First-principles data

formula	case	theory	result
the second transition state in the aqueous cleavage of the Si-O bond of Si(CH3)(OH)2-OSiH3 (a cluster model of a low-k organosilicate) by water (helped by H2PO4⁻)	3 further explicit waters, etchant at 1 mol/L, associative path; at this point: Si-O breaks and H transfer	ωB97M-V/SMD//B3LYP-D4	Si-O Wiberg bond order (bond to the leaving group) 0.39; partial charge on the central Si from IAO population analysis 1.77 e; partial charge on the leaving oxygen from intrinsic atomic orbital analysis -0.93 e
second transition state in the aqueous cleavage of the Si-O bond of Si(CH(CH3)2)(OH)2-OSiH3 (a cluster model of a low-k film or a silane's monolayer) by acid hydrolysis with H3O⁺	3 further explicit waters, etchant at 1 mol/L, associative path; at this point: Si-O breaks and H transfer	ωB97M-V/SMD//B3LYP-D4	Si-O Wiberg bond order (bond to the leaving group) 0.27; partial charge on the central Si from IAO population analysis 1.78 e; partial charge on the leaving oxygen from intrinsic atomic orbital analysis -0.85 e
first transition state in the aqueous cleavage of the Si-O bond of Si(OSiH3)F2-OSiH3 (a cluster model of SiO2) by H2O2 (keeping its O-O bond)	3 further explicit waters, etchant at 1 mol/L, associative path; at this point: Si-O forms and H transfer	ωB97M-V/SMD//B3LYP-D4	Si-O Wiberg bond order (bond to the leaving group) 0.72; partial charge on the central Si from IAO population analysis 1.97 e; partial charge on the leaving oxygen from intrinsic atomic orbital analysis -1.01 e; Si-O WBO (bond being formed) 0.36
sixth transition state in the aqueous cleavage of the Si-O bond of Si(NH2)2(OH)-OSiH3 (a cluster model of silicon oxynitride) by water (helped by H3PO4)	3 further explicit waters, etchant at 1 mol/L, associative path; at this point: Si-O forms	ωB97M-V/SMD//B3LYP-D4	Si-O Wiberg bond order (bond to the leaving group) 0.67; partial charge on the central Si from IAO population analysis 1.82 e; partial charge on the leaving oxygen from intrinsic atomic orbital analysis -1.03 e; Si-O WBO (bond being formed) 0.10